1. AlN (space group P63mc) with 1.39% O occupancy of the N sites (6.7×10²⁰ O atoms per cm³), periodic dopants in charge state q = 0, undoped lattice parameters from r2SCAN, w/o SOC: TASK on r2SCAN geometries (remark: the same calculation in HSE06 missed its lab check) calculated change in the band gap on doping (between the host-like band edges) -0.167 eV
2. one In adatom on 4H-polytype SiC(0001) with every top Si capped by one H: r2SCAN+rVV10 (remark: this method missed its lab check on barriers; may depend on the cell and k-mesh) hopping diffusion barrier in the easiest direction 0.025 eV
3. amorphous Al3O3N, reaction Al-N + HCl → Al-Cl + H-N of one molecule with one Al-N bond, at one 1.97 Å bond picked for a low transition state and for a low product, with the attacked Al bonded to 2 O and 2 N, and the leaving N to 4 Al at angles of 106°, 113° and 117° to the bond, in the product: r2SCAN+rVV10 (remark: a learned potential made the glass; other bonds change too; the molecule falls apart with no barrier) Bader charge of the attacked Al 2.47 e, Bader charge of the leaving N -2.04 e, Bader charge of the molecule's Cl -0.85 e, Bader charge of the transferred H 0.42 e
4. F diffusion along the coincidence interface of W(001) with TiN(001), near-coincidence 8:9 cell, rotated through 45°, TiN layer under -0.2% and -0.2% in-plane strain: r2SCAN (remark: this method missed its lab check; an idealized interface) activation energy including any defect formation (along [010]) 2.21 eV, activation energy including any defect formation (along [-100]) 2.21 eV, activation energy in the easiest direction minus the bulk's 1.26 eV, activation energy in the easiest direction minus the bulk's, plus the segregation energy -3.92 eV
5. regular network La-O bond near the interface of a-SiO2 with an a-La2O3 overlayer, 0.1 Å into the amorphous SiO2 from interface 1, total charge 0, reaction: La-O + H2O → La-OH + H-O: RPBE (remark: one path at one site in one model; the bonds that change differ from those named; an end point may not be fully relaxed; not checked against measurements) forward barrier 2.55 eV, reverse barrier 0.12 eV, reaction energy (final less initial state) 2.43 eV
6. Si0.5Ge0.5(100)-(2×1):H (one H per dimer atom), etch step (*Ge)(*Si)GeH2 → the surface without it + GeH2(g) (GeH2 leaving; once the site has reacted with 1 H2), at the Ge that starts bonded to H at 1.53, H at 1.54, Si at 2.39 and Ge at 2.43 Å, whose 2.39 Å bond breaks, whose 2.43 Å bond breaks, 1.22 nm² cell: rev-vdW-DF2//r2SCAN+rVV10 (remark: r2SCAN+rVV10 missed its lab check on desorption; one random arrangement of the alloy) reaction energy (to the separated products) 3.58 eV
7. AlN (aluminum nitride), complex formed by boron replacing aluminum and boron replacing aluminum (B_Al–B_Al), charge +1, C1 symmetry, local vibrational mode: the highest of 2: r2SCAN harmonic wavenumber 965 cm-1, harmonic wavenumber (¹⁰B in place of ¹¹B at both of the defect's B) 994 cm-1
8. prereactive complex in the gas-phase abstraction reaction of TiBr4 with GeH3 forming TiBr3 and GeH3Br, multiplicity: doublet: PBE0-D3(BJ)//ωB97X-D3(BJ) (remark: not checked against measurements) enthalpy at 298 K relative to the separated reactants -6.7 kJ/mol
9. O/NiAl(110) with 26.0 O atoms nm⁻² adsorbed on the originally clean surface, surface unit cell of 0.92 nm²: r2SCAN+rVV10 (remark: a rebuilt layer, which a real surface needn't reach; from a provisional projection) mean ICOHP of the intact back bonds to Ni before the modification (surface Al bonded to 4 O of the added atoms) -1.22 eV, mean ICOHP of the intact back bonds to Ni after the modification (surface Al bonded to 4 O of the added atoms) -0.41 eV
10. initially bare ZrN(100), after adsorbing 2.4 O per nm², 0.84 nm² cell: rev-vdW-DF2//r2SCAN+rVV10 (remark: a rebuilt layer, which a real surface needn't reach) work function 3.66 eV, change in work function from the unmodified surface 0.94 eV
11. bare (111)-oriented rhodium surface, ordered monolayer of the carboxylic acid C7H5F9O2 (R-COOH → RCOO* + ½ H2, R = 1H,1H,2H,2H-perfluorohexyl), surface density 2.68 molecules per nm², 1 in each cell: rev-vdW-DF2 (remark: this kind of calculation missed its lab check) monolayer thickness (from the uncoated surface's top atom to the molecules', not counting H) 9.0 Å
12. HfZrO4 (HZO) [No. 4], scandium replacing hafnium (Sc_Hf), ordered alloy, under the most favorable growth conditions for the defect, Δμ_Sc = -8.01 eV and Δμ_Hf = -9.21 eV relative to the elemental phases: r2SCAN with HSE06 band edges (remark: not checked against measurements) formation energy with Fermi level at valence band top (charge +1) 0.70 eV, formation energy with Fermi level at valence band top (charge -1) 2.48 eV, formation energy with Fermi level in mid gap -0.37 eV